WMoS2Se2 in P-6m2 / r²SCAN+D3(BJ) / unit-cell edge length a 3.234 Å / c-axis lattice parameter 12.68 Å
Ti3CoNi4Si4 in Pm / GGA-PBEsol / unit-cell edge length a 5.906 Å / cell length b 3.602 Å / c-axis lattice parameter 6.947 Å
PtAg2H2 in C2/m / GGA-PBEsol / unit-cell edge length a 4.775 Å / cell length b 10.35 Å / c-axis lattice parameter 2.888 Å / mass per unit volume 12.05 g/cm^3 / mean distance to the closest neighbouring atom 1.778 Å / mean nearest-neighbour (NN) separation for silver 1.927 Å
MgGeO3 in Cm, Ga incorporated on the Ge sublattice (Ga_Ge) (6-fold site), doped with 16.7% gallium / GGA-PBEsol / unit-cell edge length a 12.65 Å / cell length b 2.988 Å / c-axis lattice parameter 5.952 Å / mean distance between the dopant and its 6 nearest neighbours 2.037 Å / lattice volume change on a per-atom basis 1.065 %